Simulation summary

LuWN2 (Pnma), neutral N vacancy by r2SCAN -> change in total supercell magnetisation on introducing a vacancy 0.00 μB